CoFePt5 in R3m by optPBE-vdW → total magnetic moment per atom 0.91 μ_B/atom
As2AuCuSr4 in P4/mmm by DFT-PBEsol → atomic volume 26.2 A^3/atom
scheelite hafnium germanate, (110) plane strained biaxially by +1.2% by DFT-r2SCAN → c-axis length 10.60 Å, theoretical density 8.383 g/cm³, mean distance to the closest neighbouring atom 1.834 Å, shortest Ge nearest-neighbour distance 1.776 Å, largest Ge–ligand distance in the first coordination shell 1.784 Å, strain perpendicular to the (110) plane -0.964 % [experiment: unstrained HfGeO4 (scheelite, I41/a): c = 10.5 Å (X-ray diffraction)]
C6H14Se5 in C2, pressure: 3 GPa by DFT (LDA) → calculated E_g (direct) 2.960 eV
O6OsSr2Ti in Fm-3m by DFT-HSE06 → atomic volume 11.9 A^3/atom
NaLiZnS2 in P3m1, on the lattice of NaLiZnSe2 by DFT-PBEsol → directionally averaged hole effective mass (harmonic mean) 0.657 mₑ
LuO6RuSr2 in P4/mmm by LAK (remark: not the ground state; doubtful) → spin polarization P close to the Fermi level 9.62 %
Ag2GeHgSe2Te2 in C2 by PET-OMAD-S (machine-learned potential) → energy relative to the Fmm2 ordering -4.082 meV/atom